Simulation summary

| compound | symmetry | method | remark | excess enthalpy over a mechanical mixture of P$\bar{4}$3m Ba$_{4}$O$_{3}$ and P$\bar{4}$3m Sr$_{4}$O$_{3}$ [meV atom⁻¹] |
|---|---|---|---|---|
| barium strontium oxide (Ba$_{2}$Sr$_{2}$O$_{3}$) | Cmm2, orthorhombic | PBE0 | doubtful: it includes the strain energy of another functional's geometry | 11.18 |